Computed values

We ran GGA-PBEsol on AlB3N4 [Amm2] and found that its CBM effective mass is 0.62 m_e.
We ran GGA-PBEsol on Rb2InBiI6 [R3] and found that its CBM effective mass is 0.22 m_e.
When thiourea (CH4N2S) [Pnma] (P = 4 GPa) is calculated with HSE06+D3, the CBM effective mass is 1.23 m_e.
When magnesium mercury zinc telluride (MgHg2Zn3Te6) [Cm] is calculated with mBJ, the CBM effective mass is 0.15 m_e.
When zirconium titanium sulfide (Zr2TiS6) [P-31c] is calculated with GLLB-SC, the CBM effective mass is 0.76 m_e.
When Cd5HgSSe5 [R3] is calculated with GGA-PBEsol, the CBM effective mass is 0.04 m_e.
We ran GGA-PBEsol on Ag2InAlSSe3 [P1] and found that its CBM effective mass is 0.09 m_e.
When Pb2Zn2SSe3 [R3m] is calculated with r²SCAN, the CBM effective mass is 0.73 m_e.
When InB3N4 [Amm2] (+1.5% equibiaxial strain in (010)) is calculated with mTASK, the CBM effective mass is 0.39 m_e.
We ran GAM on C10H2F4O2Se [P-1] and found that its CBM effective mass is 1.04 m_e.
When GaAl4N2As3 [I-4m2] is calculated with r²SCAN, the CBM effective mass is 0.21 m_e.
When Pb3ZnSe2Te2 [Pmm2] is calculated with GGA-PBEsol (remark: doubtful: the gap is so narrow that the bands may be inverted), the CBM effective mass is 0.17 m_e.